Computed values

wurtzite GaN (P63mc), interstitial Rh, charge +1, spin 1, about C3v symmetry, nucleus: Ga with 4 N at 1.84 to 2.13 Å and 1 Rh at 2.30 Å, 2.3 Å from the atom with the most spin, mean of 3 alike
functional: HSE06 hybrid DFT
CQ(⁶⁹Ga): -60.3 MHz
EFG asymmetry parameter η: 0.21
local spin population from Voronoi analysis: -0.007 electrons
s-orbital spin population in the atom's PAW sphere: -0.004 electrons
p-projected spin magnetization within the atom's PAW sphere: -0.005 electrons
d-orbital spin population in the atom's PAW sphere: -0.001 electrons

β-Ga2O3 (C2/m), Li_{i}–N_{O} pair, charge +1, spin 1/2, on the O site with 3 Ga at a mean 1.87 Å, about C1 symmetry, nucleus: Ga with 4 O at 1.82 to 1.88 Å, 3.41 Å from the atom with the most spin
functional: PBEsol on HSE06 geometries
CQ(⁶⁹Ga): 17.1 MHz
local spin population from Voronoi analysis: -0.001 electrons